First-principles data

- pristine α-Al<sub>2</sub>O<sub>3</sub>(0001), surface Al atom (bonded to 3 O, and to S of the adsorbate; 0.5 Å above the adsorbate-free surface's top heavy atom) beside intact adsorbed COS, coverage 0.73 per nm²: PBEsol ΔSCF on r²SCAN+rVV10 geometries (remark: its lab check passed, but had no case like this; its calibration, in a metal, may not carry over) Al 2p3/2 binding energy (referenced to the vacuum level of the adsorbate-free surface, calibrated to one measured line) 79.03 eV